Computed values

Compound & Case & Functional & Remark & Co 2p3/2 core-level binding energy relative to E$_F$ (calibrated against one experimental peak) [eV] \\
\hline
bare Co(0001) & surface Co atom (bonded to 9 Co, and to Ti of the adsorbate; 0.1 Å below the adsorbate-free surface's top heavy atom) beside the adsorbed product of the step TiCl4 → TiCl3* + Cl*, coverage 1.19 per nm² & r2SCAN ΔSCF on r2SCAN+rVV10 geometries & its lab check passed, but had no case like this; its calibration, in a metal, may not carry over; the product may have lower forms; about the mean of a spin-split line & 778.59 \\